Computed values

monoclinic HfO2 (P21/c), F on O's site next to Sc on Hf's site, charge +1, spin 1/2, on the O site with 3 Hf at a mean 2.08 Å, about C1 symmetry, nucleus: O with 3 Hf at 2.05 to 2.12 Å, 2.72 Å from the atom with the most spin
functional: HSE
principal component of A(¹⁷O) with the smallest absolute value: 2.16 MHz
principal component of A(¹⁷O) with the second-largest magnitude: 2.55 MHz
¹⁷O principal hyperfine coupling constant (largest in magnitude): -17.6 MHz
core-polarization contribution to the ¹⁷O isotropic hyperfine coupling constant: 5.52 MHz

α-Al2O3 (R-3c), C on Al's site next to Mg on Al's site, charge -1, spin 1/2, about C1 symmetry, nucleus: O with 1 C at 1.37 Å, 1 Mg at 2.01 Å and 2 Al at 2.08 to 2.12 Å, 1.37 Å from the atom with the most spin
functional: HSE
principal component of A(¹⁷O) with the smallest absolute value: -11.7 MHz
principal component of A(¹⁷O) with the second-largest magnitude: -14.1 MHz
¹⁷O principal hyperfine coupling constant (largest in magnitude): -50.0 MHz
core-polarization contribution to the ¹⁷O isotropic hyperfine coupling constant: 6.73 MHz

quartz (silica) (P3₂21), nearest-neighbor Ga(Si)–S(O) pair, charge +2, spin 1/2, about C1 symmetry, nucleus: O with 2 Si at 1.62 Å, 2.86 Å from the atom with the most spin
functional: HSE
principal component of A(¹⁷O) with the smallest absolute value: -9.57 MHz
principal component of A(¹⁷O) with the second-largest magnitude: -9.66 MHz
¹⁷O principal hyperfine coupling constant (largest in magnitude): -22.5 MHz
core-polarization contribution to the ¹⁷O isotropic hyperfine coupling constant: 3.12 MHz

β-Ga2O3 (C2/m), Se on O's site, charge +3, spin 1/2, on the O site with 3 Ga at a mean 1.91 Å, about C1 symmetry, nucleus: O with 3 Ga at 1.81 to 1.94 Å, 2.98 Å from the atom with the most spin
functional: HSE
remark: this charge is never the stable one
principal component of A(¹⁷O) with the smallest absolute value: -3.49 MHz
principal component of A(¹⁷O) with the second-largest magnitude: -3.66 MHz
¹⁷O principal hyperfine coupling constant (largest in magnitude): -20.9 MHz
core-polarization contribution to the ¹⁷O isotropic hyperfine coupling constant: 4.58 MHz